First-principles data

Within HSE06 with spin–orbit coupling, conduction electrons in Ag2GeTeS2 in Imm2 is found to have a thermoelectric power at 300 K and a carrier density of 1e+18 cm⁻³ of -283 μV K⁻¹, a thermoelectric power at 300 K and a carrier density of 1e+19 cm⁻³ of -132 μV K⁻¹, a thermoelectric power at 300 K and a carrier density of 1e+20 cm⁻³ of -98 μV K⁻¹ and a thermoelectric power at 300 K and a carrier density of 1e+21 cm⁻³ of -25 μV K⁻¹.

Within HSE06 with spin–orbit coupling, electrons in Mg4Te3S in Pmm2 is found to have a thermoelectric power at 300 K and a carrier density of 1e+18 cm⁻³ of -320 μV K⁻¹, a thermoelectric power at 300 K and a carrier density of 1e+19 cm⁻³ of -141 μV K⁻¹ and a thermoelectric power at 300 K and a carrier density of 1e+20 cm⁻³ of -39 μV K⁻¹.

Holes in CuBSeS in Cc was studied in HSE06 with spin–orbit coupling, where its thermoelectric power at 300 K and a carrier density of 1e+18 cm⁻³ equals 421 μV K⁻¹, its thermoelectric power at 300 K and a carrier density of 1e+19 cm⁻³ equals 232 μV K⁻¹, its thermoelectric power at 300 K and a carrier density of 1e+20 cm⁻³ equals 92 μV K⁻¹ and its thermoelectric power at 300 K and a carrier density of 1e+21 cm⁻³ equals 42 μV K⁻¹.

Within r²SCAN with spin–orbit coupling, free holes in BaSrOTe in P4/nmm is found to have a thermoelectric power at 300 K and a carrier density of 1e+18 cm⁻³ of 603 μV K⁻¹, a thermoelectric power at 300 K and a carrier density of 1e+19 cm⁻³ of 407 μV K⁻¹, a thermoelectric power at 300 K and a carrier density of 1e+20 cm⁻³ of 228 μV K⁻¹ and a thermoelectric power at 300 K and a carrier density of 1e+21 cm⁻³ of 83 μV K⁻¹.

Within HSE06 with spin–orbit coupling, free holes in Ca3Ta4O12F2 in R-3m is found to have a thermoelectric power at 300 K and a carrier density of 1e+18 cm⁻³ of 732 μV K⁻¹, a thermoelectric power at 300 K and a carrier density of 1e+19 cm⁻³ of 534 μV K⁻¹, a thermoelectric power at 300 K and a carrier density of 1e+20 cm⁻³ of 336 μV K⁻¹ and a thermoelectric power at 300 K and a carrier density of 1e+21 cm⁻³ of 142 μV K⁻¹.

Within r²SCAN with spin–orbit coupling, free holes in Mg3BN3 in P4/mmm (remark: The undoped crystal's own electrons and holes change the coefficient by 10 μV/K or more up to 10¹⁸ per cm³ at 600 K and up to 10¹⁹ at 900 K, and the second set's often at heavier doping and lower temperature too. Those values, of which some even have their sign reversed, hang on the gap, and on giving electrons and holes the same relaxation time. r2SCAN usually makes a gap too narrow. HSE06 gives these bands a gap of 1.26 eV) is found to have a thermoelectric power at 300 K and a carrier density of 1e+18 cm⁻³ of 710 μV K⁻¹, a thermoelectric power at 300 K and a carrier density of 1e+19 cm⁻³ of 511 μV K⁻¹, a thermoelectric power at 300 K and a carrier density of 1e+20 cm⁻³ of 313 μV K⁻¹ and a thermoelectric power at 300 K and a carrier density of 1e+21 cm⁻³ of 124 μV K⁻¹.

Within r²SCAN with spin–orbit coupling, conduction electrons in LuAuSi in P-6m2 (remark: The undoped crystal's own electrons and holes change the coefficient by 10 μV/K or more up to 10²¹ per cm³ at 300 K, up to 10²¹ at 600 K and up to 10²¹ at 900 K, and the second set's often at heavier doping and lower temperature too. Those values hang on the overlap, and on giving electrons and holes the same relaxation time. r2SCAN can close a real gap. HSE06 gives these bands no gap) is found to have a thermoelectric power at 300 K and a carrier density of 1e+18 cm⁻³ of -11 μV K⁻¹, a thermoelectric power at 300 K and a carrier density of 1e+19 cm⁻³ of -11 μV K⁻¹, a thermoelectric power at 300 K and a carrier density of 1e+20 cm⁻³ of -12 μV K⁻¹ and a thermoelectric power at 300 K and a carrier density of 1e+21 cm⁻³ of -18 μV K⁻¹.

Free holes in CuAu-ordered GaSb0.5As0.5 in P-4m2 was studied in HSE06 with spin–orbit coupling, where its thermoelectric power at 300 K and a carrier density of 1e+18 cm⁻³ equals 336 μV K⁻¹, its thermoelectric power at 300 K and a carrier density of 1e+19 cm⁻³ equals 182 μV K⁻¹ and its thermoelectric power at 300 K and a carrier density of 1e+20 cm⁻³ equals 76 μV K⁻¹.

Within HSE06 with spin–orbit coupling, conduction electrons in BaMg2Al2N4 in Cm is found to have a thermoelectric power at 300 K and a carrier density of 1e+18 cm⁻³ of -499 μV K⁻¹, a thermoelectric power at 300 K and a carrier density of 1e+19 cm⁻³ of -303 μV K⁻¹, a thermoelectric power at 300 K and a carrier density of 1e+20 cm⁻³ of -128 μV K⁻¹ and a thermoelectric power at 300 K and a carrier density of 1e+21 cm⁻³ of -38 μV K⁻¹.

Within HSE06 with spin–orbit coupling, electrons in KSb(PO4)2 in R-3 is found to have a thermoelectric power at 300 K and a carrier density of 1e+18 cm⁻³ of -486 μV K⁻¹, a thermoelectric power at 300 K and a carrier density of 1e+19 cm⁻³ of -291 μV K⁻¹, a thermoelectric power at 300 K and a carrier density of 1e+20 cm⁻³ of -121 μV K⁻¹ and a thermoelectric power at 300 K and a carrier density of 1e+21 cm⁻³ of -25 μV K⁻¹.

Conduction electrons in MgZn2(AsO4)2 in P21/c was studied in r²SCAN with spin–orbit coupling, where its thermoelectric power at 300 K and a carrier density of 1e+18 cm⁻³ equals -372 μV K⁻¹, its thermoelectric power at 300 K and a carrier density of 1e+19 cm⁻³ equals -185 μV K⁻¹ and its thermoelectric power at 300 K and a carrier density of 1e+20 cm⁻³ equals -55 μV K⁻¹.

Conduction electrons in hexagonal WC in P-6m2 was studied in HSE06 with spin–orbit coupling, where its thermoelectric power at 300 K and a carrier density of 1e+18 cm⁻³ equals 2 μV K⁻¹, its thermoelectric power at 300 K and a carrier density of 1e+19 cm⁻³ equals 2 μV K⁻¹, its thermoelectric power at 300 K and a carrier density of 1e+20 cm⁻³ equals 1 μV K⁻¹ and its thermoelectric power at 300 K and a carrier density of 1e+21 cm⁻³ equals -1 μV K⁻¹.